Crystal; Symmetry; Method; Result
Mg2ZnAl; Pmmm; r2SCAN meta-GGA; "mean Bader atomic volume of magnesium 6.8 Å^3; mean Bader atomic volume of zinc 28.7 Å^3; mean Bader atomic volume of aluminum 30.5 Å^3"
trigonal C1 Ta2; No. 162; r2SCAN meta-GGA; "mean Bader atomic volume of tantalum 15.0 Å^3; mean Bader atomic volume of carbon 11.3 Å^3"